[rev-vdW-DF2] outward diffusion of H at the Cu(100) surface, 1.7 H atoms/nm², from its most stable site 2.15 to 4.3 Å deep to that up to 2.15 Å deep: overall barrier height excluding zero-point energy = 0.40 eV, ZPE-corrected barrier minus uncorrected barrier = 0.04 eV, pre-exponential factor k0 of the rate coefficient at 300 °C = 7.2e+12 s⁻¹
[r2SCAN+rVV10] Cl-covered Si(001)-2×1, strained by −1.5% in its plane, reaction GeH4(g) + Cl* → H* + GeH3Cl(g) (exchange with a surface group; the two bonds swap partners) at a surface Si atom, 2.29 nm² cell (remark: not checked against measurements; includes a rearrangement after desorption): overall energy barrier including desorption (largest rise from any state to a later one) = 1.70 eV